Formula, Symmetry, Theory, Static dielectric constant, observed
Gd5 O12 Y3, "I212121, No. 24", r²SCAN and HSE06, 13.4, -
Fe1 O7 P2 Sr1, "P21/c, No. 14", r²SCAN+U and HSE06, 7.5, -
KFe(SO4)2, C2/m, r²SCAN+U and HSE06, 8.0, -
Ca1 Mn2 O14 P4, "P1, No. 1", r²SCAN+U and HSE06, 7.5, -
KB21H18, C2, r²SCAN, 4.7, -
Sr2Cu2TeSF2, P4mm, r²SCAN, 12.6, -
Zn(BF4)2, C2/m, r²SCAN and r²SCAN+rVV10, 6.0, -
Fe1 La2 O7 Sb1, "Imma, No. 74", r²SCAN+U and HSE06, 22.3, -
cinnabar-type mercury selenide, -, r²SCAN and r²SCAN+rVV10, 23.0, "HgSe (phase not stated): static permittivity = 25.6 (298 K, 10 kHz to 1 MHz)"
Li3 O4 U1, "I4/mmm, No. 139", r²SCAN+U and HSE06, 20.1, -
Ag1 Er1 P2 Se6, "P-31c, No. 163", r²SCAN and r²SCAN+rVV10, 11.3, -
Na1 Se2 Y1, "R-3m, No. 166", r²SCAN and r²SCAN+rVV10, 12.4, -
Cs1 F5 Pd1 Rb2, "P4/mbm, No. 127", r²SCAN, 8.8, -
Li1 S2 Sc1, "R-3m, No. 166", r²SCAN, 19.1, -
Ba2 Bi1 Mg1 Sb1, "Cmc21, No. 36", r²SCAN and r²SCAN+rVV10, 15.6, -
Ba6 Nb2 O11, "P1, No. 1", r²SCAN, 22.4, -
Au1 Cr1 Ge1 Se3, "Cmcm, No. 63", r²SCAN and PBEsol+U, 44.4, -
Cu3 S3 Y1, "R-3, No. 148", r²SCAN, 15.1, -
Ba3 Mo1 O6, "C2/m, No. 12", r²SCAN, 36.8, -
Er1 F1 S1, "P4/nmm, No. 129", r²SCAN, 15.5, -
Ba2ZnSe3, Pnma, r²SCAN and r²SCAN+rVV10, 12.3, -
C9H7BrCuN3O2, "P-1, No. 2", r²SCAN and r²SCAN+rVV10, 4.9, -
CuAl2AsSe2, I-4m2, r²SCAN, 9.4, -
Ca2 Co3 O8, "P-1, No. 2", r²SCAN+U and HSE06, 11.6, -